a mean-field microkinetic model on RPBE//rev-vdW-DF2 (worse than guessing on published processes) run on Ir thermal ALD on Ir(111) with Ir(Me-amd)(CO)2 precursor and HCOOH co-reactant, doses: 10 Pa for 2 s then 100 Pa for 10 s, with 5 s purges, Me-amd: N,N'-dimethylacetamidinate (remark: this model missed its lab check; the model has no sink for the precursor's carbon, so any that stays limits growth; unlimited, CVD-like growth from an endless supply of gas, with solid C favoured; not yet steady) finished: net Ir deposition per ALD cycle at 200 °C = 0.22 atoms/nm²